Simulation summary

We ran HISS on Ta6Cr2MoCo3 (space group Immm) and found that its density of electronic states g(E) within roughly 0.4 eV on either side of the Fermi level is 0.409 states/eV per atom, its spin polarization near EF is 47.99 % and its maximum spin magnetic moment on a single atom is 1.803 μB.
We ran DFT (PBEsol) on ordered Ge₀.₇₅Si₀.₂₅ (space group P4̄m2) (under 8 GPa pressure) (remark: doubtful) and found that its average κL at 300 K is 37.98 W/(m K), its lattice thermal conductivity perpendicular to the c axis at 300 K is 40.29 W/(m K), its κL along the c axis at 300 K is 33.37 W/(m K) and its mean κ_lat of the monoisotopic crystal at T = 300 K is 42.37 W/(m K).
We ran DFT-LDA on Cs₂PtI₂Br₂ (space group Pmm2) (remark: doubtful: it includes the strain energy of another functional's geometry) and found that its enthalpy of formation is -1.29 eV per atom.
We ran DFT (PBEsol) on AgZnSn (space group P6₃mc) and found that its average volume per atom is 22.4 A^3/atom.
We ran DFT (PBEsol) on ordered Hf₀.₅Zr₀.₅TaSi (space group I4mm) and found that its bulk elastic modulus is 168 GPa.
When NiAs-type SnCu (biaxial ε∥ = +1.2%, (101̄0) plane) is calculated with hybrid DFT (HSE06), the elastic strain energy is 2.298 meV/atom and the average of the two in-plane principal stresses (tension taken as positive) is 1.447 GPa.
When ordered SrSe₀.₈Te₀.₂ (space group I4/m) is calculated with WC, the calculated bandgap is 1.98 eV.
When CuMg2AlS4 (space group I-42m) is calculated with DFT (PBEsol), the εs is 7.7.